DFT results

Ir2RhCu (P4mm)
functional: PET-OMat-S (machine-learned potential)
volume: 14 Å³/atom

CuPt-ordered Ga2PAs (R3m)
functional: r2SCAN+D3(BJ)
remark: doubtful: it includes the strain energy of another functional's geometry
formation energy: -0.5 eV/atom